First-principles data

Compound  Space group  Case  Theory  Remark  Result  observed
Ge<sub>2</sub>SiC<sub>3</sub> (010)  Cm, no. 8  film 9.6 angstroms in thickness  DFT-HSE06  -  ionization energy 4.9 eV  -
PbGe  F-43m  (110) surface, 11.4 Å film  DFT-PBE  -  vacuum work function 4.3 eV  -
MoSnS<sub>4</sub>  Cm, no. 8  atomically thin sheet, 2 monolayers  DFT (LDA)  -  cleavage energy E<sub>cl</sub> 0.4 J m-2  -
LuOF (0001)  R-3m, no. 166  film 12.4 angstroms in thickness  DFT-r2SCAN  -  calculated energy band gap 5.1 eV  -
Ge5SiAsP5  Cm  -  r²SCAN+D3(BJ)  -  volume per atom 21 Å³ per atom  -
TiSTe  P3m1, no. 156  -  DFT (LDA)  -  average v<sub>F</sub> 2.419 10⁵ m/s  -
Ni<sub>4</sub>HfAs<sub>2</sub>  -  (001)-oriented slab, thickness: approx. 8 Å, indexing: ordered cell  DFT-PBE  -  lattice parameter along the a axis 7.065 Å; average nearest-neighbor distance 2.393 Å; geometric thickness (center to center of the outermost atoms) 6.076 Å  -
Mg3CdZn2O6  P3m1  neutral Zn-on-Mg antisite (site 2 of 3), 36-atom cell, from the pure elements  SevenNet-l3i5 (machine-learned potential)  -  E<sub>f</sub> 2.4 eV  -
BaPd2SbBi  Pmm2  neutral Bi interstitial, 30-atom cell, from the pure elements  DFT-PBE  -  E<sub>f</sub> 2.0 eV  -
WZ InP (10-10)  -  film 10.7 angstroms in thickness  DFT-r2SCAN  -  ionization energy 5.4 eV  InP (phase not stated): ionisation energy = 5.69 eV (photothreshold)
MoCoSi  F-43m  Pb substituting for Mo, 1 in 8  DFT-PBEsol  doubtful  D(E) averaged from about 0.4 eV below to about 0.4 eV above E<sub>F</sub> 0.786 states/eV per atom  -
Nb<sub>2</sub>AsP (010)  Imm2, no. 44  film 8.5 angstroms in thickness  DFT-PBE  -  D(E) averaged from about 0.2 eV below to about 0.2 eV above E<sub>F</sub> 0.714 states/eV per atom  -